First-principles data

[HSE06 at r2SCAN's lattice] baddeleyite-type HfO2, pair made of an interstitial H atom and Al incorporated on the Hf sublattice, C1 geometry, q = -2: mean distance from H to 2 Hf neighbours (for the defect's H) = 2.094 Å, mean distance from Al to 2 O neighbours (for the defect's Al) = 1.883 Å